Calculated properties

DFT (r2SCAN) predicts that the La₄YSe₅(0 0 1) surface (I4/m, tetragonal) (slab thickness = 11.9 Å) has a surface energy of 0.54 J/m².